DFT results

Ca_Y in orthorhombic yttrium fluoride (Pnma) was studied in r²SCAN, where its distance from the Ca atom to its nearest neighbour, F (charge 0) equals 2.24 Å and its displacement of the Ca atom from the lattice site (charge 0) equals 0.21 Å.